Simulation summary

WCu2MgO6 in R3 was studied in GGA-PBEsol, where its lowest zone-center optical phonon frequency (negative if imaginary) equals 95.84 cm-1.
Mn2Fe2Ni in I4mm (+1% uniaxial strain along [001], other dimensions held) was studied in r²SCAN, where its lowest zone-center optical phonon frequency (negative if imaginary) equals 103.3 cm-1.